We ran r²SCAN with HSE06 band edges on CaPt on amorphous HfO2 (remark: a learned potential made the glass; doubtful) and found that its p-SBH is 4.601 eV. When InP/In0.1875Al0.6875Ga0.125As (substrate: InP(001)) is calculated with HSE06+SOC, the conduction band offset (In0.1875Al0.6875Ga0.125As relative to InP) is 0.505 eV, the valence band offset (InP relative to In0.1875Al0.6875Ga0.125As) is -0.186 eV, the calculated energy gap of InP is 1.384 eV and the calculated energy gap of In0.1875Al0.6875Ga0.125As is 1.703 eV. When Cmc21 Ca3Ti2O7(100) on Cm InGa3N4(010) [wurtzite (11-20)] is calculated with r²SCAN+rVV10 with HSE06 band edges, the valence band offset (Ca3Ti2O7 relative to InGa3N4) is -2.38 eV and the conduction band offset (Ca3Ti2O7 relative to InGa3N4) is -0.54 eV. We ran DFT (r2SCAN) on Nb3Ir/a-HfO2 (remark: a learned potential made the glass) and found that its separated-electrode WF is 3.842 eV and its unrelaxed W_sep is 3.066 J/m2. We ran r²SCAN+rVV10 on TmTl (110) [Pm-3m] on HfO2 (011) [Pbca] and found that its shortest interfacial contact distance is 2.22 Å and its interface dipole (ID) is 1.26 eV. We ran r²SCAN+rVV10 with HSE06 band edges on RbErS2 (10-14) [R-3m] with a Te (10-10) [P3_121] overlayer (remark: 4f levels left out) and found that its valence band offset (Te relative to RbErS2) is 1.14 eV and its conduction band offset (Te relative to RbErS2) is -1.61 eV. When the Ta2Si–ZnO (0001) interface is calculated with r²SCAN with HSE06 band edges (remark: this method failed its lab check), the n-SBH is -0.75 eV and the p-SBH is 3.25 eV. When β-AlIn0.25Ga0.75O3/β-(Al0.75In0.25)2O3 (substrate: β-Al0.25Ga1.75O3(−201)) is calculated with a dielectric-dependent hybrid+SOC (remark: this method failed a lab check: barrier for holes), the valence band offset (β-AlIn0.25Ga0.75O3 relative to β-(Al0.75In0.25)2O3) is -0.030 eV. We ran r²SCAN+rVV10 on Fd-3m TiW(110) [bcc (110)] on Pm-3m KMgH3(110) (remark: this method failed a lab check: work of separation) and found that its ideal work of separation (W_sep) is 1.81 J/m2. When I-42d ZnSiAs2(100) on I-42d MgGeP2(100), fit 2 is calculated with r²SCAN+rVV10 with dielectric-dependent hybrid r²SCAN band edges (remark: not checked against measurements), the valence band offset (ZnSiAs2 relative to MgGeP2) is 0.77 eV and the conduction band offset (ZnSiAs2 relative to MgGeP2) is 0.28 eV. When WTe2 (001) [Pmn2_1]/YF3 (010) [Pnma] is calculated with r²SCAN+rVV10 with HSE06 band edges (remark: this method failed a lab check: a barrier's change between two metals on one substrate), the n-SBH is 4.25 eV and the p-SBH is 6.07 eV. When NdPt2 (111) [Fd-3m] on La2O2S (0001) [P-3m1] is calculated with r²SCAN+rVV10 (remark: this method failed a lab check: work of separation), the ideal work of separation (W_sep) is 1.33 J/m2. We ran r²SCAN with HSE06 band edges on the Ti3SiC2–SiGe (110) interface (remark: this method failed its lab check) and found that its n-SBH is 0.61 eV and its p-SBH is 0.42 eV. When Pd2B on BeTe(001) is calculated with r²SCAN with HSE06 band edges (remark: this method failed its lab check), the n-SBH is 1.68 eV and the p-SBH is 0.73 eV. We ran r²SCAN+rVV10 with HSE06 band edges on R-3 ScCl3(0001) on P63mc ZnO(0001)A and found that its valence band offset (ScCl3 relative to ZnO) is -0.41 eV and its conduction band offset (ScCl3 relative to ZnO) is 2.22 eV. When Zn2SnO4 (100) [Imma] [spinel (110)] on OsAl2 (101) [I4/mmm] is calculated with r²SCAN+rVV10, the ideal work of separation (W_sep) is 3.07 J/m2, the shortest interfacial contact distance is 1.74 Å and the interface dipole (ID) is 0.31 eV.